Calculated properties

Si2H6* + Cl* ⟶ SiH3SiH2* + HCl* over the Si-terminated tetragonal-phase WSi2(112) slab precovered with 8.0 Cl atoms per nm² (slab area 1.24 × 10⁻¹⁴ cm² per cell) was studied in rev-vdW-DF2 (remark: this method missed its lab check on clean surfaces' barriers; the surface itself rearranges; the layer rearranges into a lower form than its reference; the layer has a lower arrangement that the search missed; the barrier may be too high, as the path starts above the reactants' lowest state; the layer rearranges into a higher form than its reference, and a lower one may exist; may include a further rebuilding of the surface), where its Ea relative to separately adsorbed reactants equals 2.09 eV.